{"formula": "Ga2HgSe3", "sg": "P21/m, monoclinic", "xc": "DD-r2SCANH with spin-orbit coupling", "computed bandgap [eV]": 2.5}